First-principles data

1. clean (100) face of silicon with p(2×2)-ordered buckled dimers, band of the N-C stretch of CH3 bonded to N (mixed with the rock of CH3 bonded to N; N-C stretch of CH2 bonded to C and N; the higher in wavenumber of 2 such; one mode per cell) at the reacting site after the step Hf(NEtMe)4 → Hf(NEtMe)3* + NEtMe*, cell area 1.2 nm²: r2SCAN+rVV10 (remark: not checked against measurements; this method's intensities are noisy on Si and Ge, and weak ones by twofold or more; the product may have lower forms) infrared intensity per cell for polarization perpendicular to the surface 1.8 km/mol
2. hydroxylated α-cristobalite SiO2(101) (single silanols, 4.9 OH/nm²), band of the antisymmetric deformation of CH3 bonded to O (mixed with the antisymmetric deformation of CH3 bonded to C; 2 modes per cell) at the reacting site after the step O-H* + Hf(MeCp)2Me(OMe) → O-Hf(MeCp)2(OMe)* + CH4, cell area 1.6 nm²: r2SCAN+rVV10 (remark: not checked against measurements; the product may have lower forms) infrared intensity per cell for polarization perpendicular to the surface 6.0 km/mol